DFT results

Rh₂CrCa (space group P4/mmm), at 3 GPa / GGA-PBEsol / volume strain ε_V -2.203 %
AuNi₃O (space group Pm3̄m) / SOGGA / lowest zone-center optical phonon frequency (negative if imaginary) 139.1 cm^-1
EuZnIn (space group Imm2), +0.8% biaxial strain in the (001) plane / GGA-PBEsol / a-axis length 4.779 Å / length of lattice vector b 7.558 Å / unit-cell parameter c 7.983 Å / crystal density 7.651 g/cm^3 / mean nearest-neighbour distance 2.909 Å / distance from indium to the closest atom in its first coordination shell 2.741 Å
TaCs₂OI₅ (space group I4mm) / GGA-PBEsol / E_f -1.45 eV/atom
In₂MgSe₂Te₂ (space group C2) / GGA-PBEsol / incompressibility 27 GPa
Zr₄B₂SbS (space group P6̄m2) / GGA-PBEsol / electronic DOS in a window of about ±0.2 eV centered on the Fermi energy 0.362 states/eV per atom / G_H 94.97 GPa / Hill Young's modulus E_H 232.5 GPa / elastic stiffness c11 245.7 GPa / elastic stiffness c12 75.65 GPa / elastic stiffness c13 90.01 GPa
V₅Te₂ (space group I4/mmm) / HSE06+D3(BJ) / incompressibility 118 GPa
AlHgCuTe₃ (space group Cm) / MACE-MPA-0 (machine-learned potential) / G_H 17.08 GPa / Hill Young's modulus E_H 45.20 GPa / polycrystalline Poisson's ratio ν (Hill average) 0.323 / longitudinal sound velocity v_l (polycrystalline) 3.301 km/s / aggregate shear-wave velocity V_S 1.688 km/s / Debye characteristic temperature from elastic data 179.0 K
Bi₄As₂Se₃ (space group P3̄m1) / LDA (VWN) (remark: doubtful: the gap is so narrow that the bands may be inverted) / m_e* 0.08 m_e
C₈H₁₂ (space group C2/c), at 4 GPa / TASK / reciprocal of the direction-averaged inverse hole effective mass 4.162 m_e
C₇H₉NO₂Se (space group P1) / rVV10 (remark: doubtful: the cell isn't fully relaxed) / calculated minimum direct band gap 3.936 eV
TeSe (space group P1), -0.5% uniaxial strain along [100] / HSE06+D3 / cell volume per atom 31.4 Å^3/atom
Li₅Mg (space group P6̄2m) / HSE / electronic DOS in a window of about ±0.2 eV centered on the Fermi energy 0.373 states/eV per atom
NbIr₂VO₈ (space group Cmm2) / r²SCAN / calculated E_gap 0.42 eV
PbFe₇ (space group I4/mmm) / HSE (remark: doubtful: it relaxed to a cell whose proportions differ from the given one's by over 8%) / electronic DOS in a window of about ±0.2 eV centered on the Fermi energy 0.457 states/eV per atom / degree of spin polarisation around E_F -51.64 % / maximum site-projected spin moment 3.159 μB
CAl₄Cl₆O (space group R3m) / r2SCAN+D3(BJ) / E_f -1.06 eV/atom
HfGe₂SSe₅ (space group Cm) / HSE06+D3 / calculated E_gap 0.76 eV
CdSr₄S₅ (space group I4/mmm) / GGA-PBEsol / cell volume per atom 25.4 Å^3/atom
BiZnSc (space group I4/mmm) / r2SCAN-L / electronic DOS in a window of about ±0.2 eV centered on the Fermi energy 0.768 states/eV per atom
PtTi₂Se₆ (space group C2/m), at 6 GPa / optB86b-vdW / electronic DOS in a window of about ±0.2 eV centered on the Fermi energy 0.255 states/eV per atom
Sn₂CaS₃ (space group P3̄m1), at 1.5 GPa / r2SCANh+SOC / optical absorption threshold at 10 per micron 2.250 eV / reflectance R at λ = 589 nm 36.54 % / index of refraction n for 589 nm light 4.034 / imaginary refractive index (589 nm) 0.297 / index of refraction n for 193 nm light 1.335 / imaginary refractive index (193 nm) 2.149
VMo₂Si₂ (space group P4/mbm) / LDA (remark: doubtful: it includes the strain energy of another functional's geometry) / E_f -0.37 eV/atom
W2Mo2Se3Te5 (space group Cm), at 2 GPa / GW (G0W0@r2SCAN) / calculated E_gap 1.04 eV
SnIn₂P (space group P6₃/mmc) / WC / electronic DOS in a window of about ±0.2 eV centered on the Fermi energy 0.399 states/eV per atom
BiInTa₆ (space group Pm3̄) / LDA / electronic DOS in a window of about ±0.2 eV centered on the Fermi energy 1.247 states/eV per atom
ordered In₀.₆Ga₀.₄As (space group P4/mmm), on the lattice of In3Ga2Sb5 / SCAN+rVV10 (remark: doubtful) / electronic DOS in a window of about ±0.2 eV centered on the Fermi energy 0.368 states/eV per atom
PdMn₂Hf₃ (space group P4/mmm), +1% biaxial strain in the (110) plane / GGA-PBEsol / electronic DOS in a window of about ±0.2 eV centered on the Fermi energy 0.595 states/eV per atom / ΔE vs. the undeformed cell 2.480 meV/atom / average in-plane stress (tensile positive) 2.475 GPa
ScSrS₂ (space group R3̄m) / HSE (remark: without LO-TO splitting) / top zone-centre optical mode 296 cm^-1
HfVNb2N2 (space group Amm2) / MACE-MPA-0 (machine-learned potential) (remark: without LO-TO splitting) / top zone-centre optical mode 522 cm^-1
Ga₂Ni₄FeMn (space group P4/mmm) / HSE (remark: doubtful: it relaxed to a cell whose proportions differ from the given one's by over 8%) / net magnetic moment μ 1.20 μB per atom
Ti2WMoCo8 (space group P3m1) / SevenNet-l3i5 (machine-learned potential) (remark: without LO-TO splitting) / top zone-centre optical mode 406 cm^-1
WGeO4 (space group Pnna), -2% biaxial strain in the (001) plane / r²SCAN / a-axis length 5.435 Å / length of lattice vector b 11.19 Å / unit-cell parameter c 5.063 Å / crystal density 6.912 g/cm^3 / mean nearest-neighbour distance 1.862 Å / distance from tungsten to the closest atom in its first coordination shell 1.809 Å